Computed values

With LAK, we obtain for triclinic C30H36Br2N2O4 in P-1 a calculated smallest direct gap of 2.124 eV.
With HISS, we obtain for monoclinic C10H8As3O6Ta in C2 a mean electron effective mass of 0.95 electron masses.
With r2SCAN+D3(BJ), we obtain for orthorhombic SiSeS in Pccm a calculated smallest direct gap of 2.672 eV.
With r2SCAN meta-GGA, we obtain for orthorhombic Ti2CrCoPt2Al2 in F222 (remark: doubtful) a density of states within about 0.4 eV of the Fermi level of 0.390 states/eV per atom, a spin polarisation near the Fermi level of 56.32 % and a largest spin moment on one atom of 1.459 μB.
With r2SCAN meta-GGA, we obtain for MgScIr4 in F-43m (+1% uniaxial strain along [111]) a density of states within about 0.2 eV of the Fermi level of 0.850 states/eV per atom, an energy relative to the unstrained cell of 1.450 meV/atom and a uniaxial stress, positive in tension of 2.813 GPa.
Calculations on C2H8ClNOGe in P-1 with DFT-LDA yield a mean electron effective mass of 1.11 electron masses.
With DFT (PBEsol), we obtain for orthorhombic BeMg2SeTe2 in Imm2 an onset of strong absorption (10 per μm) of 3.405 eV, a reflectance at 589 nm of 23.24 %, a refractive index at 589 nm of 2.861, an extinction coefficient at 589 nm of 0.046, a refractive index at 193 nm of 1.587 and an extinction coefficient at 193 nm of 2.406.
With DFT (PBEsol), we obtain for ScGa2N3 in Amm2 a mean electron effective mass of 0.14 electron masses.